DFT results

r²SCAN with HSE06 band edges gives ZrN on top of AlGaAs₂ (001) (remark: this method failed a lab check: a barrier's change between two contacts on one III–V crystal; this method failed a lab check: a barrier's change between two nitrides or other such compounds on Si or Ge) a hole barrier of 0.61 eV.
r²SCAN gives the 197Au Mössbauer spectrum of Hf2Rh2Au (P4/mbm) a quadrupole splitting (Au) of 3.65 mm/s, a field gradient Vzz (Au) of 34.4 ×10²¹ V/m² and a field gradient's asymmetry (Au) of 0.00.
r²SCAN with HSE06 band edges gives the bismuth self-interstitial in YBi(PO₄)₂ (I-4m2) (remark: further charges may be stable) a transition level above valence band (+3/+2) of 2.92 eV.
r²SCAN predicts that the platinum rhodium germanide Pt₂RhGe (Fmmm) has a field gradient's asymmetry (Rh) of 0.03.
r²SCAN + SOC predicts that Zr2Fe3Al (R-3m) has a magnetic anisotropy constant of 0.78 MJ/m³ and a magnetic anisotropy energy of 0.15 meV per magnetic atom.
r²SCAN + SOC predicts that intermetallic Fe₅Ir (Cmmm) has a magnetic anisotropy constant of 4.43 MJ/m³, a magnetic anisotropy energy of 0.41 meV per magnetic atom, a magnetic anisotropy field of 4.8 T, a magnetic hardness parameter of 1.02 and a bound on the energy product of 1065 kJ/m³.
r²SCAN+rVV10 predicts that the potassium bromide K₆Br₅ (C2/m) has an electrons per atom (filled shells, K 3p) of 5.9, a band centre from the valence band top (filled shells, K 3p) of -15.71 eV, an electrons per atom (filled shells, Br 4p) of 5.8 and a band centre from the valence band top (filled shells, Br 4p) of -4.72 eV.
r²SCAN predicts that Y2NiP (Amm2) has an elastic constant (C11) of 160 GPa, an elastic constant (C12) of 62.9 GPa, an elastic constant (C13) of 68.2 GPa, an elastic constant (C22) of 163 GPa, an elastic constant (C23) of 60.6 GPa and an elastic constant (C33) of 140 GPa.
r²SCAN + SOC gives the sodium chromium vanadium selenide NaCrVSe₄ (Pm) an orbital moments (spins along b, Cr) of 0.003 μB, an orbital moments (spins along [1 0 −0.10], Cr) of 0.002 μB and an orbital moments (spins along [1 0 −0.10], V) of -0.013 μB.
r²SCAN with HSE06 band edges gives copper at an interstitial site in β-beryllium monoxide (remark: further charges may be stable) a unpaired electrons (charge +3) of 2.
r²SCAN + SOC predicts that the magnesium iron germanide MgFeGe₂ (Cmcm) has an orbital moments (spins along a, Fe) of 0.048 μB and an orbital moments (spins along b, Fe) of 0.040 μB.
r²SCAN predicts that Cu₂InAlSeS₃ (P1) has a rms displacement along one axis at 0 K (Cu) of 0.054 Å, a rms displacement along one axis at 0 K (In) of 0.041 Å, a rms displacement along one axis at 0 K (Al) of 0.052 Å, a rms displacement along one axis at 0 K (Se) of 0.042 Å and a rms displacement along one axis at 0 K (S) of 0.050 Å.
r²SCAN gives SrHf₄(PO₄)₆ (R-3) (at 300 K) a frequency below which heat is carried in 100 nm grains (90%) of 196 cm-1.
r²SCAN predicts that alpha-gallium(III) phosphate (at 300 K) has a lattice thermal conductivity within one 100 nm grain (a) of 2.7 W/(m K), a lattice thermal conductivity within one 100 nm grain (b) of 2.7 W/(m K) and a lattice thermal conductivity within one 100 nm grain (c) of 4.7 W/(m K).
r²SCAN predicts that intermetallic UPt₅ (F-43m) has a mean Bader basin volume (U) of 17.9 Å³ and a mean Bader basin volume (Pt) of 17.3 Å³.
r²SCAN+rVV10 gives the lanthanum gold antimonide LaAuSb (P3m1) a field gradient Vzz (Au) of 9.04 ×10²¹ V/m² and a field gradient's asymmetry (Au) of 0.00.
r²SCAN predicts that intermetallic SrAuIn₄ (Cmcm) has a field gradient Vzz (Au) of 2.68 ×10²¹ V/m² and a field gradient's asymmetry (Au) of 0.49.
r²SCAN gives the 193Ir Mössbauer spectrum of SrIrZn3 (C2/m) a quadrupole splitting (Ir) of -1.01 mm/s, a field gradient Vzz (Ir) of -6.27 ×10²¹ V/m² and a field gradient's asymmetry (Ir) of 0.55.
r²SCAN gives LaIr₂Si₂N (I4/mmm) a field gradient Vzz (Ir) of 4.22 ×10²¹ V/m² and a field gradient's asymmetry (Ir) of 0.00.
r²SCAN predicts that intermetallic Zr₅Co₂Pt (I4/mcm) has a field gradient Vzz (Pt) of -0.90 ×10²¹ V/m² and a field gradient's asymmetry (Pt) of 0.00.
r²SCAN gives Y2RhIrAl (Imm2) a quadrupole coupling size (Ir) of 702 MHz and a highest NQR line (Ir) of 379 MHz.
r²SCAN + SOC predicts that the strontium chromium cobalt phosphide SrCrCoP₂ (I-4m2) has an orbital moments (spins along c, Co) of 0.037 μB, an orbital moments (spins along c, P) of 0.001 μB, an orbital moments (spins along a, Co) of 0.035 μB and an orbital moments (spins along a, P) of 0.002 μB.
r²SCAN predicts that the Mössbauer hyperfine parameters of 193Ir in intermetallic Sr₄Ir₂Ga₃ (C2/m) has a quadrupole splitting (Ir) of 3.12 mm/s, a field gradient Vzz (Ir) of 17.6 ×10²¹ V/m² and a field gradient's asymmetry (Ir) of 0.98.
r²SCAN+rVV10 predicts that the lanthanum iridium bromide La₆IrBr₁₀ (P-1) has a distance to the next valence band of its spin of 0.05 eV.